DFT results

1. Ba2CuO2(OH)2 (P21/m): r2SCAN ρ<sub>calc</sub> 4.97 g/cm3, energy relative to competing phases 32 meV per atom, crystal binding energy relative to isolated atoms 4.54 eV atom⁻¹